First-principles data

ZrB2 (zirconium diboride) (P6/mmm), cadmium diffusion via vacancies, Zr-site substitutional–vacancy pair, vacancy also on the Zr site by DFT-r2SCAN (remark: this method missed its lab check; may not be converged with the cell's size) -> activation energy of diffusion at a fixed vacancy concentration 5.08 eV
Pd2Si (palladium silicide) (P-62m), lithium diffusion via vacancies, Pd-site substitutional–vacancy pair, vacancy also on the Pd site by DFT-r2SCAN (remark: this method missed its lab check; the whole cell distorts, so it may depend on the cell's size) -> activation energy of diffusion at a fixed vacancy concentration 1.12 eV
NiSi2 (nickel disilicide) (Fm-3m), rhodium diffusion via vacancies, Ni-site substitutional–vacancy pair, vacancy also on the Ni site by optB86b-vdW on r2SCAN geometries (remark: the same calculation in r2SCAN missed its lab check; an upper bound) -> activation energy of diffusion at a fixed vacancy concentration 3.68 eV
MoN (molybdenum mononitride) (Pnma), germanium diffusion via vacancies, substituting for Mo, with an Mo vacancy partner, cell setting b < c < a by PBEsol on r2SCAN geometries (remark: the same calculation in r2SCAN missed its lab check; the perfect host can distort, which makes this less sure; a structure wasn't relaxed in its final electronic state) -> activation energy of diffusion at a fixed vacancy concentration 2.26 eV
MoP (P-6m2), Zr migration by the vacancy mechanism, on Mo's site, paired with a vacancy of Mo by DFT-r2SCAN (remark: this method missed its lab check; a structure wasn't relaxed in its final electronic state) -> activation energy of diffusion at a fixed vacancy concentration 3.97 eV
RuAl (ruthenium aluminide) (Pm-3m), hafnium diffusion via vacancies, Al-site substitutional–vacancy pair, vacancy also on the Al site by DFT-r2SCAN (remark: this method missed its lab check; a structure wasn't relaxed in its final electronic state; the vacancy wasn't relaxed in its final electronic state) -> activation energy of diffusion at a fixed vacancy concentration 3.55 eV
VN (P-6m2), Si migration by the vacancy mechanism, on N's site, paired with a vacancy of N by RPBE on r2SCAN geometries (remark: the same calculation in r2SCAN missed its lab check; a structure wasn't relaxed in its final electronic state; an upper bound) -> activation energy of diffusion at a fixed vacancy concentration 2.88 eV
TaSi2 (P6222), Cd migration by the vacancy mechanism, on Si's site, paired with a vacancy of Si by RPBE on r2SCAN geometries (remark: the same calculation in r2SCAN missed its lab check) -> activation energy of diffusion at a fixed vacancy concentration 0.79 eV